DFT results

RuO4 adsorbed on a full inhibitor layer of iodoethane (bound by EtI → C2H5* + I*; 2.7 per nm²) on clean (111) surface of copper (1.48 nm² surface unit cell) was studied in transition-state theory on rev-vdW-DF2//r²SCAN+rVV10 (remark: not checked against measurements; with estimated vibrations), where its Arrhenius activation energy for molecular desorption (250 °C) equals 2.16 eV, its log10 k_des (k_des in s⁻¹) for desorption of the intact molecule at 150 °C equals -8.8, its log10 k_des (k_des in s⁻¹) for desorption of the intact molecule at 250 °C equals -3.8 and its log10 k_des (k_des in s⁻¹) for desorption of the intact molecule at 350 °C equals -0.5. Within transition-state theory with Eckart tunneling on PW6B95-D3(BJ)//ωB97X-D3(BJ), the gas-phase ligand exchange Ru(C2H5)Cp(CO)2 + SiH2Cl2 → RuCpCl(CO)2 + SiH2ClCH2CH3 (remark: not checked against measurements; part of the path wasn't followed, so the barrier may be higher) is found to have a base-10 logarithm of the limiting high-pressure rate constant k_∞ in cm³ molecule⁻¹ s⁻¹ at 100 °C of -32.4, a base-10 logarithm of the limiting high-pressure rate constant k_∞ in cm³ molecule⁻¹ s⁻¹ at 200 °C of -28.8, a base-10 logarithm of the limiting high-pressure rate constant k_∞ in cm³ molecule⁻¹ s⁻¹ at 300 °C of -26.4 and a base-10 logarithm of the limiting high-pressure rate constant k_∞ in cm³ molecule⁻¹ s⁻¹ at 400 °C of -24.7. Within RPBE, a N interstitial defect in Ru (space group P6_3/mmc, #194) (remark: not checked against measurements) is found to have a defect formation energy relative to the lowest-energy N site of 0.00 eV. Within LAK on r²SCAN geometries, an O atom (bonded to 3 In and 1 Zn; 3.74 Å from the defect) at interstitial H (charge -1; as a hydroxyl; nearest metals Zn at 2.7 Å, In at 2.8 Å, Ga at 2.8 Å, In at 3.0 Å and Zn at 3.1 Å) in low-density amorphous structure of InGaZnO4 at 5.24 grams per cubic centimetre (remark: such values missed their lab check; a learned potential made the glass; metals trap two of the electrons, and in HSE06 such forms are almost never as stable as charge +1; includes a lasting rearrangement of the glass) is found to have an electric quadrupole coupling constant C_Q of the O-17 nucleus of 2.63 MHz. Within r²SCAN, Sc-doped wurtzite AlN with Sc on 33.3% of cation sites ((0001) film, -3% biaxial strain, one Al32Sc16N48 SQS, single-domain) (remark: not checked against measurements) is found to have an e33 of 1.41 C m⁻², an e31 of -0.77 C m⁻², an e15 of -0.47 C m⁻² and an effective e31 of a clamped film of -1.42 C m⁻². Within r²SCAN, an In atom (bonded to 5 O; 3.64 Å from the defect) at an O vacancy (charge +2; the missing O was bonded to 1 Ga and 3 Zn; nearest metals Zn at 1.8 Å, Zn at 2.3 Å, Zn at 2.3 Å, Ga at 2.3 Å and Ga at 3.2 Å) in amorphous oxide with a metal composition of In:Ga:Zn = 1:1:4 (remark: not checked against measurements; a learned potential made the glass; includes a lasting rearrangement of the glass; without the cell's charged background, about 0.2 eV higher per unit of positive charge; with the core hole its sign may differ) is found to have an initial-state In 1s core-level binding energy shift relative to the In average in the defect-free film of 0.06 eV and an initial-state In 1s core-level binding energy shift relative to the same atom in the defect-free structure of 0.41 eV. Within RPBE ΔSCF on r²SCAN+rVV10 geometries, a Mo atom (in Cl4Mo; bonded to 4 Cl, and to 2 O of the surface) of reacted MoCl5 (split into Cl4Mo (on Mo and O) and Cl (on Mo)) on half-monolayer (2×1) phase of O in triply coordinated sites on Mo(110) (coverage = 0.89/nm2) (remark: its lab check passed, but had no case like this; other products may be lower; about the mean of a spin-split line; less sure for a transition metal in a compound) is found to have a Mo 3d5/2 binding energy (referenced to the Fermi level, calibrated to one measured line) of 228.72 eV and a Mo 3d5/2 core-level shift with respect to the substrate line of 0.82 eV. Within rev-vdW-DF2 on r²SCAN+rVV10 geometries, the reaction B-N + H2 → B-H + H-N of one molecule with one B-N bond in amorphous sp²-bonded BN (at one 1.48 Å bond picked for a low transition state, with the attacked B bonded to 3 N, and the leaving N to 3 B at angles of 102° and 143° to the bond) (remark: the same calculation in r2SCAN+rVV10 missed its lab check on reaction energies; the glass is a bond-switching model; other bonds change too) is found to have an E(product) − E(empty glass) − E(free molecule) of -1.51 eV.